Calculations on Pd<sub>2</sub>Ti [I4/mmm] ([001] axis strained by -3%, remaining dimensions unchanged) with HSE06 hybrid DFT yield a N(E) within ~0.2 eV of E<sub>F</sub> of 0.463 states/eV per atom, an avg. Fermi velocity v<sub>F</sub> of 3.983 10⁵ m/s, a strain energy per atom of 10.82 meV/atom and a uniaxial tensile stress (negative in compression) of -7.929 GPa.

With HSE06 hybrid DFT, we obtain for Au<sub>2</sub>In<sub>2</sub>Sn [P-3m1] (remark: doubtful) a N(E) within ~0.2 eV of E<sub>F</sub> of 0.331 states/eV per atom.

Calculations on Ta3VC2Si2 [Pm] with DFT (PBEsol) (remark: doubtful: the average over energy may be far from the value at the Fermi level itself, and can even change the other way) yield a N(E) within ~0.2 eV of E<sub>F</sub> of 0.489 states/eV per atom.

With DFT (PBEsol), we obtain for AsIn<sub>3</sub>P<sub>2</sub> [P-3m1] ([0001] axis strained by +1%, remaining dimensions unchanged) a N(E) within ~0.2 eV of E<sub>F</sub> of 0.478 states/eV per atom, a ħω_p (directional average) of 6.183 eV, an in-plane Drude plasma frequency of 6.200 eV, a bare c-axis plasma frequency ω<sub>p</sub>,c of 6.149 eV, a bulk resistivity × MFP, directional mean of 10.91 10⁻¹⁶ Ω m² and a (ρλ)_ab of 11.01 10⁻¹⁶ Ω m².

With HISS, we obtain for Ta4Mo [R-3m] (+1.5% uniaxial strain along [11-20]) a N(E) within ~0.2 eV of E<sub>F</sub> of 0.788 states/eV per atom, a strain energy per atom of 2.422 meV/atom and a uniaxial tensile stress (negative in compression) of 3.450 GPa.

With r2SCAN meta-GGA, we obtain for CaCuNiSi<sub>2</sub> [I-4m2] a N(E) within ~0.2 eV of E<sub>F</sub> of 0.476 states/eV per atom, a ħω_p (directional average) of 5.624 eV, an in-plane Drude plasma frequency of 5.440 eV, a bare c-axis plasma frequency ω<sub>p</sub>,c of 5.977 eV, a bulk resistivity × MFP, directional mean of 10.23 10⁻¹⁶ Ω m² and a (ρλ)_ab of 10.32 10⁻¹⁶ Ω m².

With DFT-LDA, we obtain for Al<sub>2</sub>CuYZn [I4mm] a N(E) within ~0.2 eV of E<sub>F</sub> of 0.395 states/eV per atom.

Calculations on COZr<sub>4</sub> [P2/m] with HSEsol yield a N(E) within ~0.2 eV of E<sub>F</sub> of 0.593 states/eV per atom.

With SCAN+rVV10, we obtain for Pt<sub>2</sub>W [Immm] (uniaxial [100] strain of -1.5%) a N(E) within ~0.2 eV of E<sub>F</sub> of 0.479 states/eV per atom, an avg. Fermi velocity v<sub>F</sub> of 6.516 10⁵ m/s, a strain energy per atom of 4.986 meV/atom and a uniaxial tensile stress (negative in compression) of -7.728 GPa.

With HSE06 hybrid DFT, we obtain for In3Al2P2Bi3 [R3m] (on the lattice of In3Al2P2Sb3) a N(E) within ~0.2 eV of E<sub>F</sub> of 0.039 states/eV per atom.

Calculations on CN<sub>2</sub>Ta<sub>2</sub>Ti<sub>4</sub> [C2] with HSE06 hybrid DFT yield a N(E) within ~0.2 eV of E<sub>F</sub> of 0.483 states/eV per atom.

With r2SCAN meta-GGA, we obtain for NbCoGe [P63mc] a N(E) within ~0.2 eV of E<sub>F</sub> of 0.240 states/eV per atom.